Simulation summary

According to WC, AlGaBeSe4 (space group I-4) ((001) in-plane biaxial strain of +1.6%) has an energy relative to the unstrained cell of 2.374 meV/atom and a mean in-plane stress, positive in tension of 1.115 GPa.

At the r2SCAN meta-GGA level, silver indium sulfide (space group P-4m2) shows a formation energy of -0.58 eV per atom.

According to optB86b-vdW, TiWAlC (space group P-3m1) has a computed band gap of 0.00 eV.

At the DD-RSH-CAM level, AlBF4 (space group I-42m) (constrained to the GaBF4 lattice) shows a computed band gap of 6.83 eV.

At the TM level, full-Heusler BiAuSr2 shows a volume of 30.7 Å³ per atom.

According to r2SCAN meta-GGA, AlZr2N (space group R-3m) has a volume of 16.4 Å³ per atom.

At the DFT (PBEsol) level, In2B6N5P3 (space group P3m1) shows a lowest optical phonon at the zone centre (negative if imaginary) of 35.01 cm⁻¹.

At the PET-OMat-S+D3(BJ) (machine-learned potential) level, TlRhTiMg (space group F-43m) shows a bulk modulus of 127 GPa.